HSE06 on r2SCAN geometries run on amorphous ternary oxide containing indium and gallium in a mole ratio of 1 to 2, In atom (bonded to 5 O; 3.45 Å from the defect) at an O vacancy (charge 0; the missing O was bonded to 2 In and 2 Ga; nearest metals In at 1.8 Å, Ga at 2.1 Å, Ga at 2.1 Å, In at 2.6 Å and Ga at 3.3 Å) (remark: such values missed their lab check, which had only other elements; a learned potential made the glass) finished: ¹¹⁵In NQCC (C_Q) = 242 MHz
LAK on r2SCAN geometries run on amorphous ternary oxide containing indium and zinc in a mole ratio of 1 to 2, In atom (bonded to 5 O; to 4 O without the defect; 3.26 Å from the defect) at an O vacancy (charge +2; the missing O was bonded to 1 In and 3 Zn; nearest metals Zn at 1.8 Å, In at 2.5 Å, Zn at 2.5 Å, Zn at 2.6 Å and In at 3.3 Å) (remark: such values missed their lab check, which had only other elements; a learned potential made the glass; includes a lasting rearrangement of the glass) finished: ¹¹⁵In NQCC (C_Q) = -217 MHz
r2SCAN run on amorphous In-Zn oxide (In:Zn = 5:1), In atom (bonded to 6 O; 3.78 Å from the defect) at an O vacancy (charge +2; the missing O was bonded to 3 In; nearest metals In at 2.1 Å, In at 2.1 Å, In at 2.7 Å, Zn at 3.0 Å and In at 3.8 Å) (remark: such values missed their lab check, which had only other elements; a learned potential made the glass) finished: ¹¹⁵In NQCC (C_Q) = 148 MHz, EFG asymmetry parameter η = 0.42
r2SCAN run on amorphous In-Zn oxide (In:Zn = 2:1), In atom (bonded to 5 O at 2.04 to 2.22 Å), defect-free, quenched sample 7 (remark: such values missed their lab check, which had only other elements; a learned potential made the glass) finished: ¹¹⁵In NQCC (C_Q) = 176 MHz, EFG asymmetry parameter η = 0.80
LAK on r2SCAN geometries run on amorphous ternary oxide containing indium and gallium in a mole ratio of 2 to 1, In atom (neighbours O at 2.11, 2.16, 2.32, 2.33 and 2.38 Å; H at 1.85 Å; nearest metal In at 3.28 Å; 1.85 Å from the defect) at interstitial H (charge -1; as H on metal; nearest metals In at 1.8 Å, In at 2.0 Å, In at 2.1 Å, Ga at 3.2 Å and In at 3.5 Å) (remark: such values missed their lab check, which had only other elements; a learned potential made the glass; usually not the lowest form at this charge) finished: ¹¹⁵In NQCC (C_Q) = -247 MHz, EFG asymmetry parameter η = 0.73
HSE06 on r2SCAN geometries run on amorphous ternary oxide containing indium and gallium in a mole ratio of 3 to 1, In atom (bonded to 5 O at 2.02 to 2.28 Å), defect-free, quenched sample 8 (remark: such values missed their lab check, which had only other elements; a learned potential made the glass) finished: ¹¹⁵In NQCC (C_Q) = -266 MHz
r2SCAN run on am-In2O3, In atom (bonded to 6 O at 2.05 to 2.39 Å), defect-free, quenched sample 6 (remark: such values missed their lab check, which had only other elements; a learned potential made the glass) finished: ¹¹⁵In NQCC (C_Q) = -266 MHz, EFG asymmetry parameter η = 0.64
HSE06 on r2SCAN geometries run on a-InGaZnO (In:Ga:Zn = 2:1:2), In atom (bonded to 5 O; 3.54 Å from the defect) at an O vacancy holding two H (charge 0; as two H on metals; the missing O was bonded to 1 In, 1 Ga and 1 Zn; nearest metals Ga at 1.7 Å, Zn at 2.1 Å, In at 2.2 Å, Zn at 3.4 Å and Ga at 3.5 Å) (remark: such values missed their lab check, which had only other elements; a learned potential made the glass) finished: ¹¹⁵In NQCC (C_Q) = -297 MHz
HSE06 on r2SCAN geometries run on a-InGaZnO (In:Ga:Zn = 2:3:1), In atom (bonded to 5 O; 3.74 Å from the defect) at an O vacancy (charge +2; the missing O was bonded to 2 In, 1 Ga and 1 Zn; nearest metals In at 2.3 Å, In at 2.6 Å, Zn at 2.7 Å, Ga at 2.7 Å and In at 3.4 Å) (remark: such values missed their lab check, which had only other elements; a learned potential made the glass) finished: ¹¹⁵In NQCC (C_Q) = 224 MHz
LAK on r2SCAN geometries run on a-InGaZnO (In:Ga:Zn = 3:2:1), In atom (bonded to 6 O; 2.88 Å from the defect) at interstitial H (charge -1; as a hydroxyl; nearest metals Ga at 2.5 Å, In at 2.7 Å, In at 2.9 Å, In at 2.9 Å and In at 3.0 Å) (remark: such values missed their lab check, which had only other elements; a learned potential made the glass; it may ionize in a larger cell; metals trap two of the electrons, and in HSE06 such forms are almost never as stable as charge +1; includes a lasting rearrangement of the glass) finished: ¹¹⁵In NQCC (C_Q) = 308 MHz